* Zr2Cr3Si (space group P63/mmc, No. 194), Mn-for-Cr substitution, site fraction 1/18: PBEsol density of states within about 0.4 eV of the Fermi level 0.846 states/eV per atom
* Mo2RhPt (space group Pmm2, No. 25), neutral Pt vacancy, 32 atoms per supercell: r2SCAN density of states within about 0.4 eV of the Fermi level 0.701 states/eV per atom
* MgSc4PdCu2 (space group R-3m, No. 166): HSE06 density of states within about 0.4 eV of the Fermi level 0.597 states/eV per atom
* Sc3PTe (space group P-1, No. 2), neutral O at an interstitial site, 30 atoms per supercell: r2SCAN+D3(BJ) density of states within about 0.4 eV of the Fermi level 0.692 states/eV per atom